First-principles data

At the PET-MAD-S 1.6 (machine-learned potential) level, BaPtF (R-3m) shows a VRH shear modulus G of 31.19 GPa, a Hill-averaged Young's modulus of 83.33 GPa, an elastic stiffness coefficient c11 of 145.9 GPa, an elastic stiffness coefficient c12 of 90.46 GPa, an elastic stiffness coefficient c13 of 43.76 GPa and an elastic stiffness coefficient c33 of 127.1 GPa.
At the PET-OMat-S (machine-learned potential) level, MgYCu2 (P4/mmm) shows a VRH shear modulus G of 25.53 GPa, a Hill-averaged Young's modulus of 67.19 GPa, an elastic stiffness coefficient c11 of 76.39 GPa, an elastic stiffness coefficient c12 of 49.02 GPa, an elastic stiffness coefficient c13 of 52.69 GPa and an elastic stiffness coefficient c33 of 88.14 GPa.
At the DFT-HSE06 level, TaMoNiAl (F-43m) shows a VRH shear modulus G of 93.90 GPa, a Hill-averaged Young's modulus of 243.6 GPa, an elastic stiffness coefficient c11 of 333.5 GPa, an elastic stiffness coefficient c12 of 133.7 GPa, an elastic stiffness coefficient c44 of 90.11 GPa and a Hill-averaged Poisson ratio of 0.297.
According to PET-MAD-S 1.6 (machine-learned potential), MgZn2S2Se (I-4m2) has a VRH shear modulus G of 27.98 GPa, a Hill-averaged Young's modulus of 73.39 GPa, an elastic stiffness coefficient c11 of 111.3 GPa, an elastic stiffness coefficient c12 of 29.73 GPa, an elastic stiffness coefficient c13 of 53.43 GPa and an elastic stiffness coefficient c33 of 88.22 GPa.
At the DFT-PBEsol level, CaMg2Sb2 (P-3m1) (P = 8 GPa) shows a VRH shear modulus G of 34.65 GPa, a Hill-averaged Young's modulus of 89.78 GPa, an elastic stiffness coefficient c11 of 121.4 GPa, an elastic stiffness coefficient c12 of 57.01 GPa and an elastic stiffness coefficient c13 of 50.86 GPa.
At the PET-OMAD-S (machine-learned potential) level, Ag2CdPbSe2Te2 (Fmm2) shows a VRH shear modulus G of 9.70 GPa, a Hill-averaged Young's modulus of 27.05 GPa, a Hill-averaged Poisson ratio of 0.395, a longitudinal sound velocity vl (polycrystalline) of 2.954 km s⁻¹, a speed of sound (shear waves, polycrystal) of 1.231 km s⁻¹ and a θD^el of 132.3 K.
According to PET-OMAD-S (machine-learned potential), RuRhAl2 (P4/mmm) has a VRH shear modulus G of 111.7 GPa, a Hill-averaged Young's modulus of 282.1 GPa, an elastic stiffness coefficient c11 of 348.7 GPa, an elastic stiffness coefficient c12 of 111.8 GPa, an elastic stiffness coefficient c13 of 133.2 GPa and an elastic stiffness coefficient c33 of 330.7 GPa.
At the PET-MAD-S 1.6 (machine-learned potential) level, Y2Ga3N5 (Imm2) shows a VRH shear modulus G of 84.65 GPa, a Hill-averaged Young's modulus of 214.6 GPa, a Hill-averaged Poisson ratio of 0.268, a longitudinal sound velocity vl (polycrystalline) of 6.690 km s⁻¹, a speed of sound (shear waves, polycrystal) of 3.768 km s⁻¹ and a θD^el of 534.5 K.
According to PET-OMAD-S (machine-learned potential), ZrMo2AlN4 (P3m1) has a VRH shear modulus G of 55.15 GPa, a Hill-averaged Young's modulus of 151.9 GPa, an elastic stiffness coefficient c11 of 241.8 GPa, an elastic stiffness coefficient c12 of 148.5 GPa, an elastic stiffness coefficient c13 of 175.9 GPa and an elastic stiffness coefficient c33 of 480.6 GPa.
At the SevenNet-l3i5 (machine-learned potential) level, RbZn2BO3Br2 (R32) shows a VRH shear modulus G of 11.06 GPa, a Hill-averaged Young's modulus of 29.17 GPa, an elastic stiffness coefficient c11 of 74.63 GPa, an elastic stiffness coefficient c12 of 31.07 GPa, an elastic stiffness coefficient c13 of 14.98 GPa and an elastic stiffness coefficient c33 of 21.96 GPa.
At the DFT-PBEsol level, NaAuSnSe2 (P2/c) shows a VRH shear modulus G of 10.99 GPa, a Hill-averaged Young's modulus of 28.99 GPa, a Hill-averaged Poisson ratio of 0.319, a longitudinal sound velocity vl (polycrystalline) of 2.566 km s⁻¹ and a speed of sound (shear waves, polycrystal) of 1.323 km s⁻¹.
At the MACE-MPA-0 (machine-learned potential) level, W2GeSi3 (C2) shows a VRH shear modulus G of 149.6 GPa, a Hill-averaged Young's modulus of 383.1 GPa, a Hill-averaged Poisson ratio of 0.281, a longitudinal sound velocity vl (polycrystalline) of 6.830 km s⁻¹, a speed of sound (shear waves, polycrystal) of 3.772 km s⁻¹ and a θD^el of 521.6 K.
At the MACE-MPA-0 (machine-learned potential) level, HgMn4S2Te3 (R3m) (remark: not the ground state) shows a VRH shear modulus G of 15.11 GPa, a Hill-averaged Young's modulus of 39.86 GPa, an elastic stiffness coefficient c11 of 57.55 GPa, an elastic stiffness coefficient c12 of 27.26 GPa, an elastic stiffness coefficient c13 of 22.05 GPa and an elastic stiffness coefficient c33 of 72.78 GPa.
At the PET-MAD-S 1.6 (machine-learned potential) level, Sn4RuP4 (P1) shows a VRH shear modulus G of 51.67 GPa, a Hill-averaged Young's modulus of 129.4 GPa, a highest phonon frequency at q = 0 for the cell used in the calculation of 380.0 cm^-1, a Hill-averaged Poisson ratio of 0.252, a longitudinal sound velocity vl (polycrystalline) of 5.175 km s⁻¹ and a speed of sound (shear waves, polycrystal) of 2.980 km s⁻¹.
At the PET-OMat-S (machine-learned potential) level, Mg2Sc2Au3Zn (P-4m2) shows a VRH shear modulus G of 31.10 GPa, a Hill-averaged Young's modulus of 83.56 GPa, an elastic stiffness coefficient c11 of 143.7 GPa, an elastic stiffness coefficient c12 of 43.89 GPa, an elastic stiffness coefficient c13 of 78.51 GPa and an elastic stiffness coefficient c33 of 110.5 GPa.
According to DFT-PBEsol, zinc-blende MgSe (F-43m) has a VRH shear modulus G of 15.04 GPa, a Hill-averaged Young's modulus of 40.86 GPa, an elastic stiffness coefficient c11 of 59.10 GPa, an elastic stiffness coefficient c12 of 42.54 GPa, an elastic stiffness coefficient c44 of 22.42 GPa and a highest phonon frequency at q = 0 for the cell used in the calculation of 314.9 cm^-1.